Calculated properties

| Compound | Space group | Functional | Remark | Result |
|---|---|---|---|---|
| Hf₇CeO₁₆ | P1̄, #2 | GW (G₀W₀@r²SCAN) | - | bandgap calculated with spin–orbit coupling (SOC) 4.08 eV |
| MnBi₂TeO₈ | C2/m, #12 | r²SCAN+U | - | bandgap calculated with spin–orbit coupling (SOC) 0.00 eV |
| ordered Na₁.₅Li₀.₅PuO₃ | C2/m, #12 | r²SCAN | - | bandgap calculated with spin–orbit coupling (SOC) 0.92 eV |
| Bi₂DyO₄I | P4/mmm, #123 | HSE | 4f levels left out | bandgap calculated with spin–orbit coupling (SOC) 1.75 eV; calculated smallest same-k valence-to-conduction gap with SOC 2.00 eV |
| K3LiPa3Se8 | R-3m | r²SCAN+rVV10 | - | bandgap calculated with spin–orbit coupling (SOC) 0.41 eV |
| InHoPbBr₆ | P3̄1c, #163 | HSE | 4f levels left out | bandgap calculated with spin–orbit coupling (SOC) 3.09 eV; calculated smallest same-k valence-to-conduction gap with SOC 3.10 eV |
| TmPbCsBr₆ | P312, #149 | HSE | 4f levels left out | bandgap calculated with spin–orbit coupling (SOC) 3.95 eV; calculated smallest same-k valence-to-conduction gap with SOC 3.96 eV |
| ordered Mg₀.₁₂₅Cd₀.₈₇₅O | P3m1, #156 | GW (G₀W₀@r²SCAN) | - | bandgap calculated with spin–orbit coupling (SOC) 1.53 eV |